[PBEsol ΔSCF on r²SCAN+rVV10 geometries] Ru(0001) surface with a 1/4 ML p(2×2) oxygen adlayer in hcp hollow sites, Cl atom (in Cl3Ti; bonded to Ti) of the adsorbed product of the step TiCl4 → TiCl3* + Cl*, coverage 0.99 per nm² (remark: not checked against measurements; the product may have lower forms): BE(Cl 2p3/2) + Φ(adsorbate-free surface) − BE(Cl 2p3/2, Cl bonded to Ti in TiCl₄ gas) = -2.60 eV
[PBEsol ΔSCF on r²SCAN+rVV10 geometries] adsorbate-free Mo (110) facet, Cl atom (bonded to Al, and to Mo of the surface) of intact adsorbed AlCl3, coverage 0.89 per nm² (remark: not checked against measurements; at best metastable, as a reacted form is lower): BE(Cl 2p3/2) + Φ(adsorbate-free surface) − BE(Cl 2p3/2, Cl bonded to Al in AlCl₃ gas) = -2.77 eV